First-principles data

According to HSE06, TaNb₂N (#65) (lattice fixed to that of TaCr₂N) has a lowest optical phonon at the zone centre (negative if imaginary) of 167.3 cm⁻¹.

According to PET-MAD-S 1.6 (machine-learned potential), InBiTe₂ (#166) (remark: without LO-TO splitting) has a highest zone-center phonon of 106 cm⁻¹.

At the LDA level, Ta2Si (P-3m1) (-2% biaxial strain in the (10-10) plane) shows a density of states within about 0.2 eV of the Fermi level of 0.432 states/eV per atom and a mean Fermi velocity of 5.108 10⁵ m/s.

According to LDA, ordered Ge₀.₁₂₅Si₀.₈₇₅ (#8) has a lowest optical phonon at the zone centre (negative if imaginary) of 95.40 cm⁻¹.